Calculated properties

Crystal & System & Theory & Remark & Length of the shortest molybdenum–molybdenum bond [angstrom] & Largest bonded Mo–Mo distance [angstrom] & Interatomic distance of the Mo-Cl bond (substrate to adsorbate) [angstrom] & Interatomic distance of the Mo-Hf bond (substrate to adsorbate) [angstrom] \\
\hline
bare Mo(110) & surface Mo atom (bonded to 10 Mo, and to Cl and Hf of the adsorbate; level with the adsorbate-free surface's top heavy atom; one of 2 alike) beside intact adsorbed HfCp2Cl2, coverage 0.89 per nm² & r2SCAN+rVV10 & at best metastable, as a reacted form is lower & 2.59 & 3.18 & 2.51 & 3.22 \\